Calculated properties

pyrite-type lead(IV) oxide [Pa-3, no. 205] | DFT-r2SCAN | elastic shear modulus: 65 GPa | modulus of elasticity: 171 GPa
MoCoSi [Pnma, no. 62] | DFT-PBEsol | V/N: 12.3 Å3/atom
Sc6Se2S3 [C2/m, no. 12] | DFT-PBEsol | elastic shear modulus: 43 GPa | modulus of elasticity: 112 GPa
thallic sulfide (Tl2S3) [Cmc2_1, no. 36] | DFT-r2SCAN | heat of formation: -0.26 eV atom⁻¹